formula	symmetry	theory	result
tetragonal TaCuAu4	P4/mmm, no. 123	r2SCAN	5d-projected local density of states at the Fermi level per eV per tantalum atom 1.09; 3d-projected local density of states at the Fermi level per eV per copper atom 0.11; 5d-projected local density of states at the Fermi level per eV per gold atom 0.11
Cs3BiV2O8	P-3m1	r2SCAN shifted to the HSE06 gap with spin–orbit coupling	n_o(589 nm) 2.05; real part of the refractive index for E ∥ c at 589 nm 2.03
ZrNb2Tc3	P4/mmm	r2SCAN	average QTAIM atomic volume of Zr 13.3 Å3; average QTAIM atomic volume of Nb 13.7 Å3; average QTAIM atomic volume of Tc 19.5 Å3
C9H12O3S	P21	r2SCAN+rVV10	S 3p PDOS per atom integrated over occupied states 3.8; occupied S 3p band center relative to the valence band maximum -3.04 eV
monoclinic Y3NiSn3	C2/m, no. 12	r2SCAN	calculated E_g^SOC 0.00 eV
NiPdPtCu	I-4m2	r2SCAN	atomic volume 13.2 Å3/atom
C14H10Li2O6	P21/c	r2SCAN+rVV10	average net Bader charge per Li atom 0.90 e; average net Bader charge per H atom 0.29 e; average net Bader charge per C atom 0.21 e; average net Bader charge per O atom -1.29 e
orthorhombic Hf2Fe5B4	Fmmm, no. 69	r2SCAN	magnetic moment on the hafnium atom -0.16 Bohr magnetons
TlYSeS	P63mc	HSE06	calculated min. direct gap 3.11 eV; calculated E_g^SOC 1.68 eV; calculated E_g^dir (with SOC) 2.98 eV
SrCaP2	P-62m	r2SCAN+rVV10	average QTAIM atomic volume of Sr 19.9 Å3; average QTAIM atomic volume of Ca 14.8 Å3; average QTAIM atomic volume of P 34.6 Å3
hexagonal HfRuGa	P-62m, no. 189	r2SCAN	plasma energy ħω_p 2.31 eV; Fermi velocity v_F (rms) 3.49 ×10⁵ m/s; bulk resistivity × electron mean free path 36.1 ×10⁻¹⁶ Ω m²; lowest free-carrier plasma energy 1.60 eV; highest plasma frequency ω_p in any direction 3.29 eV; resistivity–mean free path product along the best axis 22.4 ×10⁻¹⁶ Ω m²
orthorhombic Au6ZnAl2	Fmmm, no. 69	r2SCAN	electronic DOS at the Fermi energy 0.24 per eV per atom
trigonal LaPd2InGa2	P-3m1, no. 164	r2SCAN	unscreened Drude plasma energy 5.09 eV; lowest of the three principal unscreened plasma energies 3.77 eV; first (lowest) plasmon energy 12.66 eV; localised surface plasmon Q factor (−ε_1/ε_2) for 633 nm light 0.19; solar-weighted absorptance of an optically thick sample 40 %; visible light transmittance of a 10 nm film 34 %
tetragonal ScHf2Ge2	P4/mbm, no. 127	r2SCAN	electronic DOS at the Fermi energy 0.58 per eV per atom
tetragonal Y3Ni2Zn	P4/mmm, no. 123	r2SCAN	R(450 nm) 39 %; R(550 nm) 42 %; R(633 nm) 43 %; R(650 nm) 46 %
tetragonal NbVMn2	P4/mmm, no. 123	r2SCAN	average QTAIM atomic volume of Nb 15.8 Å3; average QTAIM atomic volume of V 12.1 Å3; average QTAIM atomic volume of Mn 14.9 Å3
orthorhombic RbTlAu2S2	Amm2, no. 38	r2SCAN+rVV10	average QTAIM atomic volume of Rb 25.6 Å3; average QTAIM atomic volume of Tl 30.0 Å3; average QTAIM atomic volume of Au 27.8 Å3; average QTAIM atomic volume of S 27.0 Å3
monoclinic In3SbS6	P21/m, no. 11	r2SCAN+rVV10	atomic volume 23.0 Å3/atom
ScNiIrAl	F-43m	r2SCAN	magnetic moment on the nickel atom 0.22 Bohr magnetons; magnetic moment on the iridium atom 0.06 Bohr magnetons
orthorhombic Pd2As	Cmc21, no. 36	r2SCAN	plasma energy ħω_p 2.93 eV; Fermi velocity v_F (rms) 4.30 ×10⁵ m/s; bulk resistivity × electron mean free path 25.9 ×10⁻¹⁶ Ω m²; lowest free-carrier plasma energy 2.86 eV; highest plasma frequency ω_p in any direction 2.97 eV; resistivity–mean free path product along the best axis 25.1 ×10⁻¹⁶ Ω m²
monoclinic Na2CaUO4	P2/m, no. 10	r2SCAN+U	conduction-band effective mass 4.60 m_0
orthorhombic ordered Mg2Ga0.5Al0.5	Amm2, no. 38	r2SCAN	C44 25.2 GPa; C55 28.4 GPa; C66 28.7 GPa
monoclinic Hg3H2As2O8	C2/c, no. 15	r2SCAN+rVV10	electron density-of-states effective mass 1.4 m_0; CB effective density of states at 300 K 3.9e+19 cm^-3; energy distance from the lowest conduction band to the next 0.79 eV; hole effective mass 1.5 m_0; density of states effective mass of holes 1.9 m_0; N_v at 300 K 6.4e+19 cm^-3
Th2AmO6	P-3m1	r2SCAN	hole effective mass m_h* in the (001) plane 2.4 m_0